Computed values

Ga2 Te1 Th2 (R-3m, no. 166) by r2SCAN+rVV10 -> imaginary part of the interband dielectric function at 0.5 eV 42, imaginary part of the interband dielectric function at 0.75 eV 21, imaginary part of the interband dielectric function at 1 eV 20, imaginary part of the interband dielectric function at 1.25 eV 26, imaginary part of the interband dielectric function at 1.5 eV 25, imaginary part of the interband dielectric function at 2 eV 14
Ni1 Zn1 (C2/m, no. 12) by r²SCAN -> imaginary part of the interband dielectric function at 0.5 eV 47, imaginary part of the interband dielectric function at 0.75 eV 29, imaginary part of the interband dielectric function at 1 eV 28, imaginary part of the interband dielectric function at 1.25 eV 24, imaginary part of the interband dielectric function at 1.5 eV 20, imaginary part of the interband dielectric function at 2 eV 14
Mg7Ga2Al2 (C2/m) by r²SCAN -> imaginary part of the interband dielectric function at 0.5 eV 141, imaginary part of the interband dielectric function at 0.75 eV 101, imaginary part of the interband dielectric function at 1 eV 79, imaginary part of the interband dielectric function at 1.25 eV 61, imaginary part of the interband dielectric function at 1.5 eV 45, imaginary part of the interband dielectric function at 2 eV 21
Al1 Fe1 Ir1 Rh1 (F-43m, no. 216) by r²SCAN -> imaginary part of the interband dielectric function at 3 eV 24, imaginary part of the interband dielectric function at 5 eV 7.1
Mn1 Ru1 Ta6 (I4/mmm, no. 139) by r²SCAN -> imaginary part of the interband dielectric function at 0.5 eV 41, imaginary part of the interband dielectric function at 0.75 eV 43, imaginary part of the interband dielectric function at 1 eV 31, imaginary part of the interband dielectric function at 1.25 eV 32, imaginary part of the interband dielectric function at 1.5 eV 31, imaginary part of the interband dielectric function at 2 eV 23
Al3 Pt4 Sn1 Y2 (P-4m2, no. 115) by r²SCAN -> imaginary part of the interband dielectric function at 0.5 eV 78, imaginary part of the interband dielectric function at 0.75 eV 74, imaginary part of the interband dielectric function at 1 eV 43, imaginary part of the interband dielectric function at 1.25 eV 27, imaginary part of the interband dielectric function at 1.5 eV 20, imaginary part of the interband dielectric function at 2 eV 12
In3 Nb1 Rh4 (I4/mmm, no. 139) by r²SCAN -> imaginary part of the interband dielectric function at 3 eV 22, imaginary part of the interband dielectric function at 5 eV 7.8
C3 S6 Sc1 Ta6 (C2/m, no. 12) by r²SCAN -> imaginary part of the interband dielectric function at 3 eV 9.6, imaginary part of the interband dielectric function at 5 eV 9.1
In1 La2 Sb4 (P-4m2, no. 115) by r2SCAN+rVV10 -> imaginary part of the interband dielectric function at 0.5 eV 27, imaginary part of the interband dielectric function at 0.75 eV 21, imaginary part of the interband dielectric function at 1 eV 17, imaginary part of the interband dielectric function at 1.25 eV 9.7, imaginary part of the interband dielectric function at 1.5 eV 9.3, imaginary part of the interband dielectric function at 2 eV 13
Hf5 Si6 Ti5 (Amm2, no. 38) by r²SCAN -> imaginary part of the interband dielectric function at 3 eV 13, imaginary part of the interband dielectric function at 5 eV 8.7
Ga2 Ni4 Ti3 (P-3m1, no. 164) by r²SCAN -> imaginary part of the interband dielectric function at 3 eV 20, imaginary part of the interband dielectric function at 5 eV 9.1
S2 Si1 Te1 Y4 (P2/m, no. 10) by r²SCAN -> imaginary part of the interband dielectric function at 3 eV 6.4, imaginary part of the interband dielectric function at 5 eV 7.1